* reaction of [Fe(C3H4N2)(H2O)5]³⁺ with C3H4N2 in water to yield [Fe(C3H4N2)2(H2O)4]³⁺ and H2O, ligand, in any protonation state: pyrazole: r²SCAN-D4/SMD//B3LYP-D4 with 12 explicit outer waters (remark: the same calculation in ωB97M-V/SMD missed its lab check; the method's mean absolute error on like measurements is 1.9 log units) log stability constant (log₁₀ K) at 25 °C 3.3
* Ru(CH2CHCHCH)(ads) → Ru(ads) + CH2CHCHCH(ads) on Ru(10-15): optB88-vdW//rev-vdW-DF2 (remark: the same calculation in rev-vdW-DF2 missed its lab check; the top lies below the separated reactants or products) forward activation barrier from the adsorbed reactant 0.51 eV